At the DFT (r2SCAN) level, tetragonal Ni5PZr [#123] shows an absorption cross section per unit volume of a small sphere in water from 400 to 700 nm of 12 μm²/μm³ and an absorption cross section per unit volume of a small sphere in water from 700 to 1350 nm of 3.3 μm²/μm³.
At the DFT (r2SCAN) level, monoclinic Pt2Sb2Sr [#12] shows an absorption cross section per unit volume of a small sphere in water from 400 to 700 nm of 21 μm²/μm³ and an absorption cross section per unit volume of a small sphere in water from 700 to 1350 nm of 7.3 μm²/μm³.
At the DFT (r2SCAN) level, tetragonal Ba2Ga7Ir [#115] shows an absorption cross section per unit volume of a small sphere in water from 400 to 700 nm of 16 μm²/μm³ and an absorption cross section per unit volume of a small sphere in water from 700 to 1350 nm of 4.7 μm²/μm³.
At the DFT (r2SCAN) level, orthorhombic Cu4Ge4HfSc2 [#71] shows an absorption cross section per unit volume of a small sphere in water from 400 to 700 nm of 11 μm²/μm³ and an absorption cross section per unit volume of a small sphere in water from 700 to 1350 nm of 5.5 μm²/μm³.
At the DFT (r2SCAN) level, orthorhombic Au10CaSr [#47] shows an absorption cross section per unit volume of a small sphere in water from 400 to 700 nm of 27 μm²/μm³ and an absorption cross section per unit volume of a small sphere in water from 700 to 1350 nm of 6.4 μm²/μm³.
According to DFT (r2SCAN), tetragonal HfInScZn [#99] has an absorption cross section per unit volume of a small sphere in water from 400 to 700 nm of 16 μm²/μm³ and an absorption cross section per unit volume of a small sphere in water from 700 to 1350 nm of 5.5 μm²/μm³.
According to DFT (r2SCAN), Fe3Rh [P4/mmm] has an absorption cross section per unit volume of a small sphere in water from 400 to 700 nm of 11 μm²/μm³ and an absorption cross section per unit volume of a small sphere in water from 700 to 1350 nm of 5.1 μm²/μm³.
At the r2SCAN+rVV10 level, orthorhombic CuSe5Ta2 [#63] shows an absorption cross section per unit volume of a small sphere in water from 400 to 700 nm of 14 μm²/μm³ and an absorption cross section per unit volume of a small sphere in water from 700 to 1350 nm of 5.9 μm²/μm³.
According to DFT (r2SCAN), tetragonal AlNi3Si4Y2 [#115] has an absorption cross section per unit volume of a small sphere in water from 400 to 700 nm of 14 μm²/μm³ and an absorption cross section per unit volume of a small sphere in water from 700 to 1350 nm of 8.1 μm²/μm³.
According to DFT (r2SCAN), orthorhombic Bi2F11Zn [#72] has an absorption cross section per unit volume of a small sphere in water from 400 to 700 nm of 5.7 μm²/μm³ and an absorption cross section per unit volume of a small sphere in water from 700 to 1350 nm of 17 μm²/μm³.
According to DFT (r2SCAN), hexagonal Ba5InZn5 [#187] has an absorption cross section per unit volume of a small sphere in water from 400 to 700 nm of 24 μm²/μm³ and an absorption cross section per unit volume of a small sphere in water from 700 to 1350 nm of 5.4 μm²/μm³.
According to r2SCAN+rVV10, CeSb [Fm-3m] has an absorption cross section per unit volume of a small sphere in water from 400 to 700 nm of 12 μm²/μm³ and an absorption cross section per unit volume of a small sphere in water from 700 to 1350 nm of 4.0 μm²/μm³.